Computed values

Crystal	Symmetry	System	Method	Result	experiment
rocksalt ZrC	Fm-3m, no. 225	-	SevenNet-0 (machine-learned potential)	ΔEf -0.9 eV atom⁻¹	formation enthalpy = -48.5 kcal/mol (298 K)
Ga4NP3	P-4m2	neutral P interstitial, 32-atom cell	PBE	calculated energy gap between occupied and unoccupied states 0.054 eV	-